| Crystal | Space group | System | Functional | Remark | Surface energy [J/m2] |
|---|---|---|---|---|---|
| AuCoBaP(100) slab | P4/nmm | 5.7 Å thick film | BEEF-vdW | doubtful: it includes the strain energy of another functional's geometry | 0.83 |
| HfSc2Ge2(100) slab | P4/mbm | 14.2 Å thick film | PET-OMAD-S (machine-learned potential) | - | 1.83 |
| Mo3W2Nb2(100) slab | C2/m | 9.9 Å thick film | HSE06 hybrid DFT | doubtful: it includes the strain energy of another functional's geometry | 3.45 |
| CoHfSi2(001) slab | Cmcm | 5.8 Å thick film | HSE06 hybrid DFT | doubtful: it includes the strain energy of another functional's geometry | 1.83 |